First-principles data

With DFT (LDA), we obtain for Ca2Pd3As (space group R-3m) (on the lattice of Ca2Ni3As) a calculated band gap of 0.00 eV.
Calculations on Fe5Si (space group P-62m, no. 189) (lattice parameters set to Ni5Si values) with DFT (r2SCAN) yield a density of states within about 0.2 eV of the Fermi level of 0.881 states/eV per atom, a spin polarisation near the Fermi level of -53.63 % and a largest spin moment on one atom of 2.471 μB.
Calculations on VAlMg2O6 (space group R3, no. 146) with DFT (PBEsol) yield a volume of 9.6 Å³/atom.
Calculations on C14H12F4Br2N2 (space group P21/c, no. 14) with PET-MAD-S 1.6+D3(BJ) (machine-learned potential) (remark: without LO-TO splitting) yield a highest zone-center phonon of 3165 cm-1.